First-principles data

crystal; space group; functional; onset of direct absorption at 1 per μm [eV]; calculated onset above band gap [eV]; onset of direct absorption at 10 per μm [eV]; direct absorption at 589 nm [per μm]; efficiency of an ideal solar cell 0.5 μm thick by direct absorption [%]
monoclinic barium silver tantalum sulfide (BaAgTaS₄); P2₁/m; r2SCAN+rVV10 shifted to the HSE06 gap; 3.15; 0.19; 3.29; 0.00; 2.9
triclinic C₆H₁₀NNaO₉S; P-1; r2SCAN+rVV10 shifted to the HSE06 gap; 3.38; 0.03; 3.42; 0.00; 1.5